Q: What does TM give for a neutral Nb antisite on the Ti site (NbTi) in tetragonal As2NbSi2Ti [P4mm] (24 atoms per supercell, pure elements as reference) (remark: doubtful: it includes the strain energy of another functional's geometry)?
A: The defect formation energy is 0.0 eV.

Q: What does r2SCAN give for a neutral Ta antisite on the Mo site (Ta_Mo) (site 2 of 2) in trigonal Mo2S8TaV [P3m1] (36 atoms per supercell, pure elements as reference) (remark: doubtful: it includes the strain energy of another functional's geometry)?
A: The defect formation energy is -0.6 eV.